First-principles data

Task: estimate the r2SCAN+rVV10 result for melt-quenched amorphous 52.8ZnO·25.8In<sub>2</sub>O<sub>3</sub>·21.4GeO<sub>2</sub> (remark: a learned potential made the glass).
Answer: mass density 5.962 g/cm³, tensile modulus 92.5 GPa, mean cation coordination number 4.84, mean bond distance 2.037 Å and ΔE<sub>f</sub> -1.70 eV/atom

Task: estimate the r2SCAN with HSE06's shift result for melt-quenched amorphous 72.8SnO<sub>2</sub>·15.6Ga<sub>2</sub>O<sub>3</sub>·11.6WO<sub>3</sub> (remark: a learned potential made the glass).
Answer: calculated E<sub>Tauc</sub> 3.00 eV and refractive index at 633 nm 2.026

Task: estimate the r2SCAN with HSE06's shift result for melt-quenched amorphous 60.3B<sub>2</sub>O<sub>3</sub>·27.6SiO<sub>2</sub>·12.1Al<sub>2</sub>O<sub>3</sub> (remark: a learned potential made the glass).
Answer: calculated E<sub>Tauc</sub> 7.51 eV and refractive index at 633 nm 1.485

Q: What does r2SCAN give for amorphous Zr90La10 oxide (remark: a learned potential made the glass)?
A: The ε(0) is 24.3.

Q: What does r2SCAN give for melt-quenched amorphous (SnO<sub>2</sub>)<sub>0.442</sub>(ZnO)<sub>0.395</sub>(In<sub>2</sub>O<sub>3</sub>)<sub>0.163</sub> (remark: a learned potential made the glass)?
A: The ε(0) is 15.1.

Q: What does r2SCAN with HSE06's shift give for melt-quenched amorphous Ge<sub>45</sub>Se<sub>55</sub> (remark: a learned potential made the glass; this method failed a lab check: Tauc gap, between like materials)?
A: The calculated E<sub>Tauc</sub> is 1.14 eV.

Q: What does r2SCAN with HSE06's shift give for amorphous Si75Al14Zn11 oxide (remark: a learned potential made the glass)?
A: The calculated E<sub>Tauc</sub> is 5.84 eV and the refractive index at 633 nm is 1.524.

Q: What does r2SCAN with HSE06's shift give for melt-quenched amorphous Ge<sub>46</sub>Se<sub>54</sub> (remark: a learned potential made the glass; this method failed a lab check: Tauc gap, between like materials)?
A: The calculated E<sub>Tauc</sub> is 0.988 eV.